Calculated properties

## clean Mo(110), reaction InMe3 → InMe2* + Me* (InMe3 = trimethylindium) at a full inhibitor layer of butanethiol (bound by BuSH → C4H9S* + ½ H2; 5.9 per nm²), 1.54 nm² cell, gas at 10 Pa
transition-state theory on rev-vdW-DF2//r2SCAN+rVV10 results
remark: not checked against measurements; a higher saddle may lie on the way; from a constrained structure, not a true saddle; the inhibitors move aside, over an unknown barrier; with estimated vibrations
Arrhenius activation energy for reaction from the adsorbed state (250 °C): 2.11 eV
log10 of the rate constant from the adsorbed state in s⁻¹ at 250 °C: -9.6
log10 of the back-reaction rate constant in s⁻¹ at 250 °C: 9.2
log10 of the forward rate per site in s⁻¹ at 250 °C, ignoring the reverse reaction: -19.1

## a-InGaZnO4, O atom (bonded to 1 In, 1 Ga and 1 Zn; 2.69 Å from the defect) at interstitial H (charge +1; as a hydroxyl; nearest metals Ga at 2.6 Å, In at 2.6 Å, Zn at 2.6 Å, Zn at 2.9 Å and Ga at 3.2 Å)
r²SCAN results
remark: such values missed their lab check; a learned potential made the glass; includes a lasting rearrangement of the glass; the sign means little, as η is near 1
¹⁷O C_Q: 4.52 MHz
quadrupolar asymmetry: 0.92

## decomposition of adsorbed CCHCHCCCH2CH2CO to adsorbed CCH2CH2CO and adsorbed CCHCHC on the Ru(0001) surface
RPBE//rev-vdW-DF2 results
remark: not checked against measurements
reaction energy for separately adsorbed reactants and products: -0.73 eV

## α-cristobalite SiO2(101) slab with 4.9 single Si–OH groups per square nanometer of surface, reaction O-AlMe(OiPr)* + NH2 → O-Al(OiPr)(CH2)* + NH3 (hydrogen abstraction by a radical; following O-H* + AlMe2(OiPr) → O-AlMe(OiPr)* + CH4; the grafted Al is bonded to one O and one OH of the surface), 1.63 nm² cell
r2SCAN+rVV10 results
remark: no other adsorption site was searched
ΔE_ZPE for reactant adsorption before reaction: 0.01 eV